First-principles data

Calculations on Mo(C6H6)2 adsorbed on Mo(110) already carrying 4.6 O adatoms per square nanometre (1.75 nm² cell) with RPBE//rev-vdW-DF2 (remark: the same calculation in rev-vdW-DF2 missed its lab check on clean surfaces) yield an adsorbate binding energy (negative = attractive) of 0.08 eV.

With rev-vdW-DF2//r2SCAN+rVV10, we obtain for Ta(NtBu)(NEt2)3 adsorbed on Si(110), with one H on each top Si atom (coverage 0.60 per nm², intact) (remark: not checked against measurements) an electronic adsorption energy ΔE_ads, exothermic negative of -0.80 eV.

With HSE06-D3//r2SCAN+rVV10, we obtain for adsorbed MoCl5 on an unsupported WS2 monolayer (coverage 0.72 per nm², intact) (remark: not checked against measurements; the gap nearly closes, so it's sensitive to the cell and method) an electronic adsorption energy ΔE_ads, exothermic negative of -0.84 eV.

Calculations on Si-terminated HfSi(210) (lattice constants b < c < a) with adsorbed NO with rev-vdW-DF2 (remark: this method missed its lab check) yield an adsorbate binding energy (negative = attractive) of -3.35 eV and a ΔEf (vs. NH3(g), H2O(g), H2(g)) of 0.86 eV.

Calculations on atomic I adsorbed on Ru(0001) precovered with 1.3 PhEt per nm² (1.59 nm² cell, PhEt: ethylbenzene) with RPBE//rev-vdW-DF2 (remark: the same calculation in rev-vdW-DF2 missed its lab check on clean surfaces) yield an adsorbate binding energy (negative = attractive) of -2.80 eV.

With r2SCAN+rVV10//rev-vdW-DF2, we obtain for CH3 on Ir(211) in the presence of preadsorbed acac (1.6 ligands/nm²) (1.82 nm² cell, acac: acetylacetonate) (remark: the same calculation in rev-vdW-DF2 missed its lab check on clean surfaces; the layer has a lower arrangement that the search missed; the search may have missed a lower arrangement of the layer) an adsorbate binding energy (negative = attractive) of -2.53 eV.

Calculations on hydroxylated monoclinic ZrO2(001) (7.5 bridging OH per nm²) with adsorbed CO (coverage 0.93 per nm², intact) with HSE06-D3//r2SCAN+rVV10 (remark: not checked against measurements) yield an electronic adsorption energy ΔE_ads, exothermic negative of -0.36 eV.

With rev-vdW-DF2//r2SCAN+rVV10, we obtain for NF3 on F-functionalized α-cristobalite SiO2(101) (4.9 F per nm²) (coverage 0.61 per nm², intact) (remark: not checked against measurements) an electronic adsorption energy ΔE_ads, exothermic negative of -0.15 eV.